An ordered monolayer of the carboxylic acid C8H8O2 (R-COOH → RCOO* + ½ H2, R = benzyl) on bare (111)-oriented aluminum surface (3.63 molecules per nm², 1 per cell) was studied in BEEF-vdW on rev-vdW-DF2 geometries (remark: not checked against measurements; a thicker slab binds a little more weakly), where its per-molecule reaction energy ΔEr (from the uncoated surface and gaseous reactant, ΔEr < 0 favorable) equals -2.02 eV. Within r²SCAN+rVV10, polar Pca2₁ ZrO2 containing Ho on 6.25% of cation sites together with compensating O-site vacancies on 1.56% of O sites (stress-free, one quasi-random Zr30Ho2O63 cell) (remark: not checked against measurements) is found to have a one third of the trace of the optical dielectric tensor of 4.98.